Computed values

(cyclopentadienyl)tris(dimethylamido)hafnium adsorbed on a full inhibitor layer of trimethoxy(propyl)silane (bound by Si(nPr)(OMe)3 + H* → SiC5H13O2* + CH4O; 2.5 per nm²) on amorphous HfO2 with 6.7 OH per nm² (1.19 nm² cell) was studied in transition-state theory on ωB97M-V//r2SCAN+rVV10 (remark: not checked against measurements; one patch of a glass that a learned potential made; with estimated vibrations), where its log10(k_des/s⁻¹) for molecular desorption at 150 °C equals 10.6 and its log10(k_des/s⁻¹) for molecular desorption at 250 °C equals 12.3.
Within transition-state theory on ωB97M-V//r2SCAN+rVV10, H2 adsorbed on a full inhibitor layer of bis(dimethylamino)dimethylsilane (bound by SiMe2(NMe2)2 + H* → SiC4H12N* + C2H7N; 0.7 per nm²) on model SiOCH: methylated a-SiO₂, 2.8 Si-CH₃ nm⁻², 1.4 OH nm⁻² (1.45 nm² cell) (remark: r2SCAN+rVV10 missed its lab check on layers' densities and losses; one patch of a glass that a learned potential made; the slab may have a lower form) is found to have a log10(k_des/s⁻¹) for molecular desorption at 150 °C of 12.7, a log10(k_des/s⁻¹) for molecular desorption at 250 °C of 12.6, a log10(k_des/s⁻¹) for molecular desorption at 350 °C of 12.6 and a log10(k_des/s⁻¹) for molecular desorption at 450 °C of 12.5.
Within transition-state theory on r2SCAN+rVV10, dicarbonyl(methylcyclopentadienyl)(nitrosyl)molybdenum adsorbed on a full inhibitor layer of butanethiol (bound by BuSH → C4H9S* + ½ H2; 5.6 per nm²), less one molecule per cell, on bare TiN(100) surface (1.78 nm² cell) (remark: not checked against measurements; the reference layer relaxed to a lower form; with estimated vibrations) is found to have a log10(k_des/s⁻¹) for molecular desorption at 150 °C of 12.3.
Si2H6 adsorbed on (110)-oriented silicon terminated with one hydrogen per topmost surface atom (1.25 nm² cell) was studied in transition-state theory on optB88-vdW//r2SCAN+rVV10 (remark: not checked against measurements), where its log10(k_des/s⁻¹) for molecular desorption at 150 °C equals 12.0, its log10(k_des/s⁻¹) for molecular desorption at 250 °C equals 12.6, its log10(k_des/s⁻¹) for molecular desorption at 350 °C equals 12.9 and its log10(k_des/s⁻¹) for molecular desorption at 450 °C equals 13.1.